First-principles data

Within HSE06 ΔSCF on r2SCAN geometries, an In atom (neighbours O at 2.08, 2.17, 2.18, 2.24 and 2.26 Å; H at 1.96 Å; nearest metal In at 3.16 Å; 1.96 Å from the defect) at an O vacancy holding two H (charge +2; as one H on metal and a hydroxyl; the missing O was bonded to 4 In; nearest metals In at 2.1 Å, In at 2.3 Å, In at 2.3 Å, In at 2.6 Å and Ga at 3.5 Å) in amorphous oxide with a metal composition of In:Ga:Zn = 3:1:2 (remark: not checked against measurements; a learned potential made the glass; without the cell's charged background, about 0.2 eV higher per unit of positive charge) is found to have a core-level In 3d binding-energy shift (relative to its element's mean in the defect-free film) of -0.11 eV.
Within LAK ΔSCF on r2SCAN geometries, an In atom (with a share of the trapped electrons; neighbours O at 2.14, 2.15 and 2.35 Å; nearest metal Zn at 2.71 Å; 3.26 Å from the defect) at interstitial H (charge -1; as a hydroxyl; nearest metals Ga at 2.3 Å, Zn at 2.4 Å, In at 2.9 Å, Zn at 3.1 Å and In at 3.3 Å) in amorphous oxide with a metal composition of In:Ga:Zn = 2:1:2 (remark: not checked against measurements; a learned potential made the glass; the structure isn't a minimum in HSE06; metals trap two of the electrons, and in HSE06 such forms are almost never as stable as charge +1; includes a lasting rearrangement of the glass; without the cell's charged background, about 0.2 eV higher per unit of positive charge) is found to have a core-level In 3d binding-energy shift (relative to its element's mean in the defect-free film) of -0.34 eV.
Within HSE06 ΔSCF on r2SCAN geometries, an In atom (with a share of the trapped electrons; neighbours O at 2.08, 2.12 and 2.31 Å; nearest metal Zn at 2.61 Å; 1.79 Å from the defect) at an O vacancy holding one H (charge -1; as H on metal; the missing O was bonded to 2 In and 2 Zn; nearest metals Zn at 1.7 Å, In at 1.8 Å, Zn at 2.0 Å, In at 2.4 Å and In at 3.5 Å) in amorphous In-Ga-Zn oxide (In:Ga:Zn = 2:1:3) (remark: not checked against measurements; a learned potential made the glass; it may ionize in a larger cell; metals trap two of the electrons, and in HSE06 such forms are almost never as stable as charge +1; without the cell's charged background, about 0.2 eV higher per unit of positive charge) is found to have a core-level In 3d binding-energy shift (relative to its element's mean in the defect-free film) of -0.73 eV.
An In atom (bonded to 4 O at 2.04 to 2.11 Å; 1.4 Å from the defect's centre; at the interface) at an O vacancy with added 2 H (charge +2; 1.1 Å into the amorphous SiO2 from the interface) in a stack of amorphous SiO<sub>2</sub> on an amorphous InGaZnO<sub>4</sub> substrate (structural model 2) was studied in HSE06 ΔSCF (remark: atoms' shifts narrowly missed their lab check; one small model of the interface), where its core-level In 3d binding-energy shift (relative to the mean line inside the amorphous InGaZnO4 without the defect) equals 1.77 eV.
Within LAK ΔSCF on r2SCAN geometries, an In atom (neighbours O at 2.04, 2.15, 2.17, 2.31 and 2.34 Å; nearest metal Ga at 3.39 Å; 1.57 Å from the defect) at an O vacancy (charge +2; the missing O was bonded to 2 In and 1 Ga; nearest metals In at 1.6 Å, Ga at 2.6 Å, In at 2.6 Å, Ga at 3.1 Å and Ga at 3.6 Å) in amorphous In-Ga oxide (In:Ga = 1:2) (remark: not checked against measurements; a learned potential made the glass; includes a lasting rearrangement of the glass; without the cell's charged background, about 0.2 eV higher per unit of positive charge) is found to have a core-level In 3d binding-energy shift (relative to its element's mean in the defect-free film) of 0.61 eV.
Within r2SCAN ΔSCF, an In atom (neighbours O at 2.12, 2.14, 2.15 and 2.23 Å; H at 1.80 Å; nearest metal In at 3.24 Å; 1.8 Å from the defect) at an O vacancy holding two H (charge 0; as two H on metals; the missing O was bonded to 2 In and 2 Ga; nearest metals Ga at 2.2 Å, Ga at 2.2 Å, In at 2.3 Å, In at 2.8 Å and In at 3.4 Å) in a-In-Ga-O (cation ratio In:Ga = 1:1) (remark: not checked against measurements; a learned potential made the glass) is found to have a core-level In 3d binding-energy shift (relative to its element's mean in the defect-free film) of 0.13 eV.
Within HSE06 ΔSCF on r2SCAN geometries, an In atom (with a share of the trapped electrons; neighbours O at 2.15, 2.18, 2.24 and 2.26 Å; nearest metal Zn at 2.68 Å; 3.42 Å from the defect) at interstitial H (charge -1; as a hydroxyl; nearest metals In at 2.3 Å, Zn at 2.3 Å, Zn at 2.6 Å, In at 2.7 Å and In at 2.8 Å) in amorphous oxide with a metal composition of In:Ga:Zn = 3:1:1 (remark: not checked against measurements; a learned potential made the glass; it may ionize in a larger cell; metals trap two of the electrons, and in HSE06 such forms are almost never as stable as charge +1; without the cell's charged background, about 0.2 eV higher per unit of positive charge) is found to have a core-level In 3d binding-energy shift (relative to its element's mean in the defect-free film) of -0.56 eV.
Within r2SCAN ΔSCF, a metal with a share of the trapped electrons at an O vacancy holding one H (charge -1; with two electrons trapped on metals) in glassy InGaZnO<sub>4</sub> (remark: not checked against measurements; a learned potential made the glass; without the cell's charged background, about 0.2 eV higher per unit of positive charge; most sites may ionize in a larger cell; some sites aren't minima in HSE06; some sites include a lasting rearrangement of the glass; most sites are probably less stable than at charge +1) is found to have a core-level In 3d binding-energy shift (relative to its element's mean in the defect-free film, mean over the 8 sites where it's bonded to 5 O) of -0.43 eV.
The nearest metal to an H on metal at an O vacancy holding one H (charge +1) in a-In-Zn-O (cation ratio In:Zn = 2:1) was studied in r2SCAN ΔSCF (remark: not checked against measurements; a learned potential made the glass; without the cell's charged background, about 0.2 eV higher per unit of positive charge; some sites aren't minima in HSE06; some sites include a lasting rearrangement of the glass), where its core-level In 3d binding-energy shift (relative to its element's mean in the defect-free film, mean over 17 sites where that is In) equals 0.08 eV, its core-level In 3d binding-energy shift (relative to its element's mean in the defect-free film, lowest of 17 sites where that is In) equals -0.38 eV, its core-level In 3d binding-energy shift (relative to its element's mean in the defect-free film, highest of 17 sites where that is In) equals 0.52 eV, its core-level In 3d binding-energy shift (relative to its element's mean in the defect-free film, mean over the 12 sites where it's bonded to 4 O and 1 H) equals 0.16 eV and its core-level In 3d binding-energy shift (relative to its element's mean in the defect-free film, mean over the 5 sites where it's bonded to 5 O and 1 H) equals -0.12 eV.
An In atom (neighbours O at 2.07, 2.08, 2.35 and 2.41 Å; H at 1.81 Å; nearest metal In at 3.22 Å; 1.81 Å from the defect) at an O vacancy with one H 2.8 Å away (charge -1; as H on metal; the missing O was bonded to 2 In and 1 Zn; the metals nearest to the vacant site are In at 1.8 Å, Zn at 1.9 Å, In at 2.5 Å, Zn at 2.7 Å and In at 3.6 Å) in a-In-Zn-O (cation ratio In:Zn = 5:1) was studied in LAK ΔSCF on r2SCAN geometries (remark: not checked against measurements; a learned potential made the glass; it may ionize in a larger cell; metals trap two of the electrons, and in HSE06 such forms are almost never as stable as charge +1; without the cell's charged background, about 0.2 eV higher per unit of positive charge), where its core-level In 3d binding-energy shift (relative to its element's mean in the defect-free film) equals 0.05 eV.
An In atom (with a share of the trapped electrons; neighbours O at 2.09, 2.22, 2.27 and 2.29 Å; nearest metal In at 2.86 Å; 2.52 Å from the defect) at interstitial H (charge -1; as a hydroxyl; nearest metals In at 2.5 Å, In at 2.6 Å, In at 2.8 Å, In at 3.0 Å and In at 3.3 Å) in a-In-Ga-O (cation ratio In:Ga = 3:1) was studied in LAK ΔSCF on r2SCAN geometries (remark: not checked against measurements; a learned potential made the glass; it may ionize in a larger cell; metals trap two of the electrons, and in HSE06 such forms are almost never as stable as charge +1; without the cell's charged background, about 0.2 eV higher per unit of positive charge), where its core-level In 3d binding-energy shift (relative to its element's mean in the defect-free film) equals -0.27 eV.
An In atom (with a share of the trapped electrons; neighbours O at 2.13, 2.14 and 2.16 Å; nearest metal Zn at 2.72 Å; 1.57 Å from the defect) at an O vacancy with one H 2.5 Å away (charge -1; as H on metal; the missing O was bonded to 1 In and 3 Zn; the metals nearest to the vacant site are In at 1.6 Å, Zn at 1.8 Å, Zn at 1.8 Å, Zn at 2.1 Å and In at 3.4 Å) in a-In-Zn-O (cation ratio In:Zn = 1:2) was studied in r2SCAN ΔSCF (remark: not checked against measurements; a learned potential made the glass; it may ionize in a larger cell; metals trap two of the electrons, and in HSE06 such forms are almost never as stable as charge +1; without the cell's charged background, about 0.2 eV higher per unit of positive charge), where its core-level In 3d binding-energy shift (relative to its element's mean in the defect-free film) equals -0.23 eV.